Simulation summary

Calculations on Ti2Cu3 [Cmcm] (+3% shear strain between [001] and [100]) with r²SCAN yield a mean density of states in a window of roughly ±0.2 eV centred on E<sub>F</sub> of 0.520 states/eV per atom, a spin polarization near the Fermi level of 17.64 %, a largest on-site spin moment of 0.580 μ_B, an E<sub>strained</sub> − E<sub>unstrained</sub> of 2.342 meV atom⁻¹ and a stress in shear of 1.840 GPa.
With r²SCAN, we obtain for Co<sub>5</sub>Ir [P-62m] (applied [1-100]–[0001] shear of +2.4%) a net spin moment of 1.62 Bohr magnetons per atom.
Calculations on ordered MnSe<sub>0.5</sub>Te<sub>0.5</sub> [P3m1] with HISS (remark: not the ground state) yield a volume per atom of 29.7 Å³/atom.
Calculations on Fe<sub>2</sub>O<sub>9</sub>Pb<sub>3</sub>Ru [P4/mmm] with GGA-PBEsol yield a mean density of states in a window of roughly ±0.4 eV centred on E<sub>F</sub> of 0.445 states/eV per atom, a spin polarization near the Fermi level of -23.10 % and a largest on-site spin moment of 2.815 μ_B.
Calculations on Br<sub>6</sub>GeK<sub>2</sub> [I4/m] with SevenNet-l3i5 (machine-learned potential) yield a C<sub>11</sub> of 17.85 GPa, a C<sub>12</sub> of 6.29 GPa, a C<sub>13</sub> of 9.24 GPa, a C<sub>33</sub> of 14.50 GPa and a C<sub>44</sub> of -0.30 GPa.
With HSE06+D3, we obtain for Xe (xenon) [Im-3m] (at 1.5 GPa) a calculated bandgap of 7.48 eV. When Xe (solid) at ambient pressure is measured, the band gap is 9.3 eV (direct).
Calculations on CsH (caesium hydride) [Pm-3m] (+3% biaxial strain in (111), no Poisson relaxation) with r²SCAN (remark: doubtful) yield a m<sub>e</sub>* of 0.40 m0.
With GGA-PBEsol, we obtain for ordered Mg<sub>0.2</sub>Cd<sub>0.8</sub>S<sub>0.2</sub>Te<sub>0.8</sub> [I-4m2] (lattice fixed to that of MgHg<sub>4</sub>STe<sub>4</sub>) a Hill shear modulus of 14.07 GPa, an E<sub>VRH</sub> of 37.87 GPa, a C<sub>11</sub> of 65.12 GPa, a C<sub>12</sub> of 24.01 GPa and a C<sub>13</sub> of 34.89 GPa.
With HSE06, we obtain for Cr<sub>2</sub>GaNaO<sub>8</sub> [C2/m] a volume per atom of 13.5 Å³/atom.
Calculations on CrO<sub>2</sub>Sr [P4/mmm] with r²SCAN yield a net spin moment of 0.00 Bohr magnetons per atom.
Calculations on FeMoV [P4/nmm] with MACE-MPA-0 (machine-learned potential) yield a lowest optical-branch frequency at the BZ center (negative for an imaginary mode) of 116.8 cm⁻¹.
With r²SCAN, we obtain for Pd<sub>3</sub>Si<sub>4</sub>Y<sub>2</sub>Zn [P-4m2] (biaxially strained by -1% in the (001) plane) a unit-cell parameter a of 4.047 Å, a c of 10.38 Å, a mass density of 6.589 g/cm³, a ⟨d<sub>NN</sub>⟩ of 2.555 Å, a min. Y–1NN distance of 3.068 Å and a longest Y–X distance (X = first-shell neighbor) of 3.311 Å.
With PBEsol+DMFT, we obtain for Ru<sub>4</sub>Ta<sub>2</sub>W<sub>3</sub> [P-3m1] a largest local d moment surviving at long times in the paramagnet of 0.179 μ_B, a maximum short-time (τ = 0) d-shell moment of 1.518 μ_B and an effective mass enhancement of 1.113.
With LDA, we obtain for C<sub>4</sub>H<sub>12</sub>Br<sub>4</sub>CuN<sub>2</sub> [C2/c] (at 3 GPa) a calculated bandgap of 0.44 eV.
Calculations on MgPd5Ga2 [I4/mmm] (on the lattice of MgPd5Cd2) with HISS yield a calculated bandgap of 0.00 eV.
With BEEF-vdW, we obtain for B<sub>12</sub>Ta [Fm-3m] (remark: without LO-TO splitting) a highest Γ-point phonon frequency of 1138 cm⁻¹.
Calculations on AsBiP<sub>4</sub>Sc<sub>6</sub> [C2/m] with r²SCAN yield a mass density of 4.586 g/cm³, a ⟨d<sub>NN</sub>⟩ of 2.648 Å, a unit-cell parameter a of 6.708 Å, a cell parameter along the b axis of 11.62 Å, a c of 6.695 Å and a lattice parameter β (conventional cell) of 110.0 deg.
Calculations on Al<sub>6</sub>CuRu<sub>2</sub> [C2/m] (at 10 GPa) with WC yield a mean density of states in a window of roughly ±0.2 eV centred on E<sub>F</sub> of 0.195 states/eV per atom.
Calculations on SnWSe4 [P2/m] with HSE06 (remark: doubtful: it includes the strain energy of another functional's geometry) yield a formation energy from the elements of -0.26 eV per atom.
Calculations on V4CoNi3Si4 [Pmm2] (at 4 GPa) with HSE06 yield a volume per atom of 13.0 Å³/atom.
Calculations on Cs<sub>3</sub>FrH<sub>4</sub>O<sub>4</sub> [P1] (P1 chemical order, 40% hetero-pairs) with HSE06 yield a calculated bandgap of 4.97 eV.
With GAM, we obtain for Ge<sub>3</sub>NbRu<sub>4</sub> [I4/mmm] a volume per atom of 14.2 Å³/atom.
Calculations on BiLi<sub>2</sub>O<sub>6</sub>Ta [R3] (applied [0001]–[11-20] shear of +3%) with HSE06 yield an E<sub>onset</sub> (α = 10 μm⁻¹) of 3.563 eV, a R at 589 nm of 15.67 %, a refractive index at 589 nm of 2.311, an optical extinction coefficient at a wavelength of 589 nm of 0.000, a refractive index at 193 nm of 2.681 and an optical extinction coefficient at a wavelength of 193 nm of 0.525.
Calculations on IrMo<sub>4</sub>RhTaW [Pmm2] with GGA-PBEsol yield a formation energy from the elements of -0.10 eV per atom.
With r²SCAN+SOC, we obtain for BiTh [Pm-3m] a B<sub>0</sub> of 77 GPa.
With HSE06, we obtain for Bi<sub>3</sub>NiPt [P2<sub>1</sub>/m] (at 2 GPa) a calculated bandgap of 0.00 eV.
With MACE-MPA-0 (machine-learned potential), we obtain for Al<sub>3</sub>GaIn<sub>3</sub>P<sub>7</sub> [R3m] (biaxially strained by +1% in the (0001) plane) an E<sub>strained</sub> − E<sub>unstrained</sub> of 2.351 meV atom⁻¹ and a mean in-plane stress (negative in compression) of 1.606 GPa.
With PET-OMat-S (machine-learned potential), we obtain for ordered Sn<sub>0.5</sub>Ge<sub>0.25</sub>Si<sub>0.25</sub> [R-3m] (biaxially strained by -1.2% in the (11-20) plane) an E<sub>strained</sub> − E<sub>unstrained</sub> of 2.606 meV atom⁻¹ and a mean in-plane stress (negative in compression) of -1.192 GPa.
With GGA-PBEsol, we obtain for InNbO<sub>8</sub>P<sub>2</sub> [C2/m] a calculated bandgap of 1.83 eV.
Calculations on AlCuTi<sub>4</sub> [P4/mmm] with optB88-vdW (remark: doubtful: it includes the strain energy of another functional's geometry) yield a formation energy from the elements of -0.19 eV per atom.
Calculations on AsBi<sub>2</sub>Se<sub>2</sub> [C2/m] with HSE06+D3(BJ) yield a calculated bandgap of 0.38 eV.
Calculations on SnGeN2 [R-3m] with v2-sregTM yield a mean density of states in a window of roughly ±0.4 eV centred on E<sub>F</sub> of 0.148 states/eV per atom.